Computed values

HSE06 hybrid DFT gives orthorhombic ordered Zr0.5Hf0.5N (Pmma) (remark: doubtful: it includes the strain energy of another functional's geometry) a formation energy of -1.78 eV per atom.